First-principles data

Within CCSD(T)//ωB97X-D3(BJ), the H-loss channel forming Nb(O)H2⁻ in DEA to gaseous Nb(O)H3 (remark: not checked against measurements; some of this molecule's thresholds have a large triples correction) is found to have an Eth (thermochemical, 0 K) of 1.47 eV. the gas-phase ion-pair formation e⁻ + SeHMe → SeH⁻ + CH3⁺ + e⁻ was studied in PBE0-D3(BJ)//ωB97X-D3(BJ) (remark: not checked against measurements), where its Eth (thermochemical, 0 K) equals 10.55 eV. Within PBE0-D3(BJ)//ωB97X-D3(BJ), the dissociative attachment process e + ReOF2 → F⁻ + ReOF in the gas phase (remark: not checked against measurements) is found to have an Eth (thermochemical, 0 K) of 2.17 eV. Within B2GP-PLYP-D3(BJ)//ωB97X-D3(BJ), the gas-phase dissociative electron attachment e⁻ + SnEtCl → SnEt + Cl⁻ (remark: not checked against measurements) is found to have an Eth (thermochemical, 0 K) of 0.47 eV. Within PBE0-D3(BJ)//ωB97X-D3(BJ), dissociative electron capture by IrCl3(NH2) in the gas phase giving IrCl3 + NH2⁻ (remark: not checked against measurements) is found to have an Eth (thermochemical, 0 K) of 2.05 eV. Within PBE0-D3(BJ)//ωB97X-D3(BJ), the gas-phase dissociative ionization e⁻ + SeOBr2 → SeOBr + Br⁺ + 2 e⁻ (remark: not checked against measurements) is found to have an Eth (thermochemical, 0 K) of 13.47 eV. the gas-phase ion-pair formation e⁻ + AsCl2(NHMe) → AsCl(NHMe)⁺ + Cl⁻ + e⁻ was studied in r2SCAN-D4//ωB97X-D3(BJ) (remark: not checked against measurements), where its Eth (thermochemical, 0 K) equals 6.82 eV. the gas-phase dissociative electron attachment e⁻ + GaF3(PMe3) → GaF2(PMe3) + F⁻ was studied in PBE0-D3(BJ)//ωB97X-D3(BJ) (remark: not checked against measurements), where its Eth (thermochemical, 0 K) equals 2.27 eV.